HfSiO₄ (space group I4₁/amd), Y–H defect pair (Y_Hf–Hᵢ), charge -1, spin 1/2, about C1 symmetry, nucleus: O with 1 Si at 1.65 Å and 2 Hf at 2.13 to 2.20 Å, 2.11 Å from the atom with the most spin
functional: r2SCAN on HSE06 geometries
remark: this charge is never the stable one
net spin on the atom (in its Voronoi cell): 0.051 electrons

NO on Al-terminated D0₂₃-ZrAl₃(110)
functional: detailed balance with unit sticking on r2SCAN+rVV10//rev-vdW-DF2
remark: the same calculation in rev-vdW-DF2 missed its lab check on binding energies; some starts fell apart, so it may be short-lived
log10 of the desorption rate constant in s⁻¹ (200 °C): -16.2
log10 of the desorption rate constant in s⁻¹ (300 °C): -10.3
log10 of the desorption rate constant in s⁻¹ (400 °C): -6.3

a-Al₂O₃ on a-SiO₂, Al atom (bonded to 3 O at 1.67 to 1.78 Å and 1 F at 1.76 Å; bonded to the added F; 1.2 Å into the amorphous Al2O3 from the interface) at an O vacancy with added 2 F (charge 0; 1.8 Å into the amorphous Al2O3 from the interface) in a stack
functional: r2SCAN ΔSCF on HSE06 geometries
remark: atoms' shifts narrowly missed their lab check; one small model of the interface; includes a wider rearrangement of the stack; the frozen core made Al's shifts 12% off in test molecules
core-level Al 2p binding-energy shift (relative to the mean line inside the amorphous Al2O3 without the defect): 0.80 eV

Al₂Au (space group Fm3̄m), free-standing (100) slab, 0.8 nm thick,, conduction along [011] at 300 K, decomposed by atomic-sphere projection, 5 layers of atoms, each face ending in aluminum
functional: r²SCAN
share of the ballistic conductance (layer 1 from the top, Al): 22.2 %
share of the ballistic conductance (layer 2 from the top, Au): 21.2 %
share of the ballistic conductance (layer 3 from the top, Al): 13.2 %